First-principles data

Al$_3$YN$_4$ [No. 8], manganese substitutional on aluminum (Mn$_{\mathrm{Al}}$), an ordered alloy, on the 2a site with 4 N neighbours at a mean 1.95 Å
functional: r2SCAN meta-GGA
m$_{loc}$(Mn), q = 0, PAW-sphere projection: 3.65 μB
m$_{loc}$(Mn), q = -1, PAW-sphere projection: 4.28 μB